Simulation summary

(110)-oriented Cu4MnSc5 surface in P4/mmm, #123, 4.5 Å thick layer | r2SCAN+rVV10 | density of states within about 0.2 eV of the Fermi level 0.829 states/eV per atom | spin polarisation near the Fermi level -10.61 % | largest spin moment on one atom 3.682 μB